{"formula": "NbV2In", "sg": "Ama2", "case": "+1.5% biaxial strain in the (001) plane", "xc": "revTPSS", "computed VBM–CBM gap [eV]": 0.0}
{"formula": "α-Si3N4", "case": "+1% axial strain in the [1-100] direction", "expt.": "unstrained Si3N4 (α hexagonal, P31c): density = 3.18 g/cm³ (theoretical density); unstrained Si3N4 (α, P31c): a = 7.818, c = 5.591 Å (single crystal, X-ray diffraction)", "xc": "DFT (PBEsol)", "lattice parameter along the a axis [Å]": 7.826, "unit-cell parameter c [Å]": 5.624, "density ρ [g cm⁻³]": 3.144, "average nearest-neighbor distance [Å]": 1.734, "shortest center-to-vertex distance in the N coordination polyhedron [Å]": 1.727, "longest N bond length in the first coordination shell [Å]": 1.756}
{"formula": "Co1 Cu1 Ni1", "sg": "P3m1", "case": "(10-10) plane strained biaxially by +0.75%", "xc": "DFT-LDA", "near-Fermi-level density of states (DOS, window half-width ≈ 0.2 eV) [states/eV per atom]": 1.050, "average v_F [10⁵ m/s]": 2.974, "spin polarization ratio near the Fermi energy [%]": -63.53, "largest local magnetic moment (spin contribution) [μB]": 1.446, "energy relative to the unstrained structure [meV per atom]": 1.390, "average in-plane stress (σ_xx + σ_yy)/2 (tensile > 0) [GPa]": 2.874}
{"formula": "Ge2 Se3 Sn2 Te1", "sg": "Pm", "case": "+1.6% axial strain in the [010] direction", "xc": "DFT-LDA", "conduction-band effective mass [m_e]": 0.17}
{"formula": "Fe1 Ni2 O3", "sg": "P-3m1", "xc": "r²SCAN+rVV10", "remark": "not the ground state", "net magnetic moment μ [μB/atom]": 1.3}
{"formula": "Ba1 O6 Sr1 Zr2", "sg": "Fm-3m", "case": "(111) plane strained biaxially by +1.6%", "xc": "DFT (PBEsol)", "lattice parameter along the a axis [Å]": 8.381, "density ρ [g cm⁻³]": 5.682, "average nearest-neighbor distance [Å]": 2.263, "shortest center-to-vertex distance in the Ba coordination polyhedron [Å]": 2.935, "longest Ba bond length in the first coordination shell [Å]": 2.991, "perpendicular strain ε_⊥ along the (111) normal [%]": -1.233}
{"formula": "Ga1 N7 Sc5 Y1", "sg": "Cm", "xc": "DFT (PBEsol)", "remark": "doubtful: the gap is so narrow that the bands may be inverted", "hole effective mass (harmonic mean over directions) [m_e]": 0.555}
{"formula": "TaWTe4", "case": "sheet", "xc": "r2SCAN meta-GGA", "near-Fermi-level density of states (DOS, window half-width ≈ 0.2 eV) [states/eV per atom]": 0.586}